Simulation summary

PW91 gives marcasite FeS₂ (uniaxially strained by +1.6% along [001], zero transverse strain) a calculated minimum direct band gap of 1.375 eV. SCAN predicts that Ba₂SrZr₃O₉ (Cmmm, orthorhombic) (P = 5 GPa) has a calculated minimum direct band gap of 4.042 eV.